Task: estimate the r²SCAN result for Ni6Zn5Sn in Cmmm.
Answer: density of states at the Fermi energy including spin-orbit interaction 0.39 per eV per atom

Q: What does r²SCAN give for NaBa3Os2O9 in P63/mmc?
A: The density of states at the Fermi energy including spin-orbit interaction is 0.38 per eV per atom.

Task: estimate the r²SCAN+rVV10 result for Ni2VTe3 in P21/m.
Answer: density of states at the Fermi energy including spin-orbit interaction 0.42 per eV per atom

Q: What does r²SCAN give for Sc6TeSe5 in C2/m?
A: The density of states at the Fermi energy including spin-orbit interaction is 0.57 per eV per atom.

Task: estimate the r²SCAN result for AgSn in P2_1/m.
Answer: density of states at the Fermi energy including spin-orbit interaction 0.36 per eV per atom

Q: What does r²SCAN give for Zr2PtGa in P2_1/m?
A: The density of states at the Fermi energy including spin-orbit interaction is 0.80 per eV per atom.

Q: What does r²SCAN+rVV10 give for BiNiTe in P3m1?
A: The density of states at the Fermi energy including spin-orbit interaction is 0.39 per eV per atom.

Q: What does r²SCAN give for Sn3Ge in P-4m2?
A: The density of states at the Fermi energy including spin-orbit interaction is 0.05 per eV per atom.

Task: estimate the r²SCAN+rVV10 result for La7Fe2Bi3 in Cmmm.
Answer: density of states at the Fermi energy including spin-orbit interaction 0.50 per eV per atom

Task: estimate the r²SCAN result for Ta2BP in P6_3/mmc.
Answer: density of states at the Fermi energy including spin-orbit interaction 0.21 per eV per atom and SOC-corrected cohesive energy 7.09 eV per atom

Task: estimate the r²SCAN result for Pd3Pt12Ga in P4/mmm.
Answer: density of states at the Fermi energy including spin-orbit interaction 1.38 per eV per atom

Q: What does r²SCAN give for Sr2YPtO6 in Fm-3m?
A: The density of states at the Fermi energy including spin-orbit interaction is 0.41 per eV per atom.

Task: estimate the r²SCAN result for HfZr5N3 in Cmmm.
Answer: density of states at the Fermi energy including spin-orbit interaction 0.42 per eV per atom and SOC-corrected cohesive energy 6.74 eV per atom

Q: What does r²SCAN give for TiTa3Co2 in Fmm2?
A: The density of states at the Fermi energy including spin-orbit interaction is 0.84 per eV per atom and the SOC-corrected cohesive energy is 6.25 eV per atom.

Task: estimate the r²SCAN result for Y2Pt4Al3Sn in P-4m2.
Answer: density of states at the Fermi energy including spin-orbit interaction 0.44 per eV per atom

Task: estimate the r²SCAN result for Mg2Ag7ZnSb2 in Cmmm.
Answer: density of states at the Fermi energy including spin-orbit interaction 0.31 per eV per atom